Computed values

rSCAN run on cubic ReNiAs (rhenium nickel arsenide) [F-43m] finished: N(E) within ~0.2 eV of EF = 1.091 states/eV per atom, average electron speed at the Fermi level = 1.951 10⁵ m/s
rSCAN run on TaWCo6 [P4/mmm], +1.6% biaxial strain in the (001) plane, other dimensions held finished: N(E) within ~0.2 eV of EF = 0.876 states/eV per atom
optB88-vdW run on HfZrNbN3 [P3m1] finished: N(E) within ~0.2 eV of EF = 0.373 states/eV per atom
GGA-PBE run on Ag5CuSn2 [Pm], -2.4% uniaxial strain along [001] finished: N(E) within ~0.2 eV of EF = 0.283 states/eV per atom, total energy per atom referenced to zero strain = 2.645 meV per atom, applied uniaxial stress (σ > 0 for tension) = -1.978 GPa
LDA run on W4GaAlC2 [P-6m2], +1% uniaxial strain along [0001], other dimensions held finished: N(E) within ~0.2 eV of EF = 0.565 states/eV per atom
GGA-PBE run on YFe2CoH6 [Amm2] finished: N(E) within ~0.2 eV of EF = 0.609 states/eV per atom, electron spin polarization in an energy window around EF = -46.33 %, maximum spin magnetic moment on a single atom = 2.092 μ_B
r²SCAN run on AgCu2Ga [F-43m] finished: N(E) within ~0.2 eV of EF = 0.254 states/eV per atom, average electron speed at the Fermi level = 12.78 10⁵ m/s
PW91 run on orthorhombic intermetallic Cd3In [Immm], under uniaxial strain of -1.6% in the [100] direction finished: N(E) within ~0.2 eV of EF = 0.322 states/eV per atom, average electron speed at the Fermi level = 12.39 10⁵ m/s
GGA-PBE run on orthorhombic WVO4 (tungsten vanadium oxide) [Cmmm] finished: N(E) within ~0.2 eV of EF = 0.442 states/eV per atom, electron spin polarization in an energy window around EF = 58.53 %, maximum spin magnetic moment on a single atom = 1.675 μ_B
r²SCAN run on cubic InBTeF4 [F-43m], at the lattice parameters of InBSeF4 finished: N(E) within ~0.2 eV of EF = 0.039 states/eV per atom
TPSS run on cubic intermetallic Au2Bi [Fd-3m], at 1 GPa finished: N(E) within ~0.2 eV of EF = 0.223 states/eV per atom
GGA-PBE run on monoclinic TiTaGeSi3 [C2], at the lattice parameters of TiVGeSi3 finished: N(E) within ~0.2 eV of EF = 0.250 states/eV per atom
r²SCAN run on orthorhombic HfTi3Si4 (hafnium titanium silicide) [Pmmm], biaxially strained by +4.5% in the (001) plane finished: N(E) within ~0.2 eV of EF = 0.555 states/eV per atom, total energy per atom referenced to zero strain = 30.82 meV per atom, mean in-plane stress σ∥ (positive = tensile) = 6.583 GPa
GGA-PBEsol run on orthorhombic Hf2CoNi3Si4 (hafnium cobalt nickel silicide) [C222], under uniaxial strain of -1% in the [100] direction finished: N(E) within ~0.2 eV of EF = 0.562 states/eV per atom, electron spin polarization in an energy window around EF = 6.96 %, maximum spin magnetic moment on a single atom = 0.435 μ_B, total energy per atom referenced to zero strain = 0.970 meV per atom, applied uniaxial stress (σ > 0 for tension) = -2.283 GPa
r²SCAN+rVV10 run on hexagonal MoAs (molybdenum arsenide) [P6_3/mmc] finished: N(E) within ~0.2 eV of EF = 0.458 states/eV per atom, average electron speed at the Fermi level = 5.693 10⁵ m/s
LDA run on Ba2Hf2Bi3Br3 [P-6m2] finished: N(E) within ~0.2 eV of EF = 0.396 states/eV per atom